Calculated properties

α-alumina [R-3c, rhombohedral], Ca substituting for Al adjacent to Si substituting for Al, charge +1, spin 1/2, about C1 symmetry, nucleus: O with 4 Al at 1.84 to 1.98 Å, 2.8 Å from the atom with the most spin
functional: r2SCAN on HSE06 geometries
quadrupole coupling eQVzz/h of ¹⁷O: 2.01 MHz
net spin on the atom (in its Voronoi cell): 0.029 electrons

monoclinic ZrO2 [P21/c], Cl on O's site next to Ta on Zr's site, charge -1, spin 1/2, on the O site with 3 Zr at a mean 2.09 Å, about C1 symmetry, nucleus: O with 2 Zr at 2.06 to 2.13 Å and 1 Ta at 2.09 Å, 2.09 Å from the atom with the most spin
functional: PBEsol on HSE06 geometries
remark: this charge is never the stable one; the sign means little, as η is near 1
quadrupole coupling eQVzz/h of ¹⁷O: -1.47 MHz

HfO2 [Pca21], Sc on Hf's site next to Ta on Hf's site, charge +1, spin 1/2, about C1 symmetry, nucleus: O with 3 Hf at 2.01 to 2.23 Å, 2.57 Å from the atom with the most spin
functional: r2SCAN on HSE06 geometries
remark: the electron may be partly the host's own
quadrupole coupling eQVzz/h of ¹⁷O: 1.95 MHz
net spin on the atom (in its Voronoi cell): 0.106 electrons

HfSiO4 [I41/amd], Fe on Hf's site, charge 0, spin 3, about C1 symmetry, nucleus: O with 1 Si at 1.63 Å, 1 Fe at 1.99 Å and 1 Hf at 2.23 Å, 1.99 Å from the atom with the most spin, mean of 2 alike
functional: PBEsol on HSE06 geometries
remark: the ground state is unsure; not a gapped ground state in this method; the sign means little, as η is near 1
quadrupole coupling eQVzz/h of ¹⁷O: 2.91 MHz

ordered Hf0.5Zr0.5O2 [Pc, monoclinic], La substituting for Hf adjacent to Y substituting for Zr, polar orthorhombic phase, Hf and Zr in alternate (001) planes, charge -1, spin 1/2, about C1 symmetry, nucleus: O with 2 Hf at 2.05 to 2.12 Å and 1 Zr at 2.17 Å, 2.71 Å from the atom with the most spin
functional: r2SCAN on HSE06 geometries
remark: this charge is never the stable one; the defect's images may have set the spin's place
quadrupole coupling eQVzz/h of ¹⁷O: 0.82 MHz
net spin on the atom (in its Voronoi cell): 0.047 electrons

MgO [Fm-3m], B on Mg's site next to Li on Mg's site, charge +1, spin 1/2, about Cs symmetry, nucleus: O with 6 Mg at 2.09 to 2.13 Å, 2.94 Å from the atom with the most spin, mean of 2 alike
functional: r2SCAN on HSE06 geometries
remark: HSE06, which gave the structure, may spread the hole too far
quadrupole coupling eQVzz/h of ¹⁷O: -0.76 MHz
net spin on the atom (in its Voronoi cell): 0.039 electrons

beta-Ga2O3 [C2/m], Al on Ga's site next to Fe on Ga's site, charge +1, spin 2, on the Ga site with 6 O at a mean 2.00 Å and the Ga site with 6 O at a mean 2.00 Å, about C1 symmetry, nucleus: O with 1 Fe at 1.86 Å, 1 Ga at 1.90 Å and 1 Al at 1.99 Å, 1.86 Å from the atom with the most spin
functional: HSE06
remark: the ground state is unsure; the sign means little, as η is near 1
quadrupole coupling eQVzz/h of ¹⁷O: 5.78 MHz
field-gradient asymmetry η: 0.92

alpha-quartz silica [P3221, trigonal], Al substituting for Si adjacent to a Li interstitial, charge +1, spin 1/2, about C1 symmetry, nucleus: O with 1 Si at 1.69 Å and 1 Al at 1.82 Å, with the most spin
functional: r2SCAN on HSE06 geometries
remark: HSE06, which gave the structure, may spread the hole too far
quadrupole coupling eQVzz/h of ¹⁷O: -9.07 MHz
net spin on the atom (in its Voronoi cell): 0.596 electrons

rutile germanium dioxide [P42/mnm, tetragonal], Cd substituting for Ge, charge -1, spin 1/2, about D2h symmetry, nucleus: O with 2 Ge at 1.79 Å and 1 Cd at 2.11 Å, 2.11 Å from the atom with the most spin, mean of 2 alike
functional: PBEsol on HSE06 geometries
remark: the sign means little, as η is near 1
quadrupole coupling eQVzz/h of ¹⁷O: 6.54 MHz

rutile SnO2 [P42/mnm], Ag on Sn's site, charge -1, spin 1, about D2h symmetry, nucleus: O with 2 Sn at 2.02 Å and 1 Ag at 2.14 Å, 2.14 Å from the atom with the most spin, mean of 4 alike
functional: r2SCAN on HSE06 geometries
quadrupole coupling eQVzz/h of ¹⁷O: 7.21 MHz
net spin on the atom (in its Voronoi cell): 0.178 electrons

rutile (titanium dioxide), Ru substituting for Ti, charge +1, spin 3/2, about D2h symmetry, nucleus: O with 1 Ru at 1.93 Å and 2 Ti at 2.00 to 2.02 Å, 1.93 Å from the atom with the most spin, mean of 4 alike
functional: r2SCAN on HSE06 geometries
quadrupole coupling eQVzz/h of ¹⁷O: -3.30 MHz
net spin on the atom (in its Voronoi cell): 0.163 electrons

zinc oxide (ZnO), Ag substituting for Zn adjacent to the Zn vacancy, charge +1, spin 1, about C1 symmetry, nucleus: O with 3 Zn at 2.01 Å, with the most spin
functional: r2SCAN on HSE06 geometries
remark: the ground state is unsure
quadrupole coupling eQVzz/h of ¹⁷O: -7.31 MHz
net spin on the atom (in its Voronoi cell): 0.594 electrons